DFT results

When an O atom (bonded to 3 Al at 1.79 to 2.17 Å; 5.1 Å from the defect's centre; 4.7 Å into the amorphous Al2O3 from the interface at the N face (000-1) of GaN) at an O vacancy (charge 0; 4.8 Å into the amorphous Al2O3 from the interface at the Ga face (0001) of GaN) in a stack of GaN(0001)–Al$_{2}$O$_{3}$ interface structure is calculated with HSE06 ΔSCF (remark: atoms' shifts narrowly missed their lab check; one small model of the interface; the glass has partly ordered), the core-level O 1s binding-energy shift (relative to the same atom without the defect) is -0.03 eV. When a C atom (bonded to 2 O and C, and to Si of the surface) of intact adsorbed CF3COOH on (111)-oriented CoSi$_{2}$ with a bare surface ending in the atomic planes Si, Co, Si (coverage 0.91 per nm²) is calculated with PBEsol ΔSCF on r2SCAN+rVV10 geometries (remark: its lab check passed, but had no case like this; at best metastable, as a reacted form is lower), the core-level C 1s binding energy (from the Fermi level, calibrated to one measured line) is 287.26 eV. When a Zn atom (bonded to 4 O at 1.91 to 2.03 Å) in non-crystalline In-Zn oxide of metal composition In:Zn = 2:1 (defect-free, quenched sample 1) is calculated with HSE06 on r2SCAN geometries (remark: such values missed their lab check; a learned potential made the glass), the quadrupole coupling C_Q of ⁶⁷Zn is -22.4 MHz. We ran optB88-vdW//rev-vdW-DF2 on Rh(C5H7O2)2 adsorbed on Si-modified Rh(111) (15.9 Si adatoms per nm²) (1.57 nm² cell, acac: acetylacetonate) (remark: the same calculation in rev-vdW-DF2 missed its lab check on clean surfaces; it binds differently on the clean surface) and found that its change in adsorption energy from the clean surface (positive if weaker) is -0.65 eV. We ran transition-state theory on HSE06-D3(BJ)//r2SCAN+rVV10 on bis(cyclopentadienyl)dimethylhafnium adsorbed on amorphous TiO2 with 4.1 OH per nm² (1.46 nm² cell) (remark: not checked against measurements; one patch of a glass that a learned potential made) and found that its Arrhenius activation energy of molecular desorption (250 °C) is 1.25 eV, its log10 of the rate constant of molecular desorption in s⁻¹ (150 °C) is 3.2, its log10 of the rate constant of molecular desorption in s⁻¹ (250 °C) is 6.0, its log10 of the rate constant of molecular desorption in s⁻¹ (350 °C) is 8.0 and its log10 of the rate constant of molecular desorption in s⁻¹ (450 °C) is 9.3. We ran RPBE ΔSCF on r2SCAN+rVV10 geometries on a C atom (bonded to 2 F, and to Ir of the surface) of intact adsorbed CF2 on Ir(111)-(2×2) with 0.25 ML of O in fcc sites (coverage 0.98 per nm²) (remark: not checked against measurements; at best metastable, as a reacted form is lower) and found that its core-level C 1s binding-energy shift (relative to C bonded to 2 F in gaseous CF2, after adding the adsorbate-free surface's work function) is -4.89 eV. We ran optB88-vdW//r2SCAN+rVV10 on methoxo(methyl)bis(methylcyclopentadienyl)hafnium adsorbed on a full inhibitor layer of aniline (bound by aniline → C6H6N* + ½ H2; 1.9 per nm²) on pristine Ru(0001) (1.57 nm² cell) (remark: not checked against measurements) and found that its molecular adsorption energy (negative if bound) is -1.20 eV. We ran B2GP-PLYP-D3(BJ)//ωB97X-D3(BJ) on gaseous Nb(O)H2⁻ (triplet, anion of: dihydridooxoniobium) (remark: the singlet is spin-contaminated, so the true gap is probably about twice this) and found that its electronic energy of the singlet relative to the triplet is 0.18 eV.